Simulation summary

With PBEsol+DMFT, we obtain for a Ti dopant on an Ag site in chalcopyrite InAgS2 in I-42d (1 of 8 replaced) a largest lasting moment of a d shell in the paramagnet of 1.858 μB and a largest instantaneous moment of a d shell of 2.085 μB.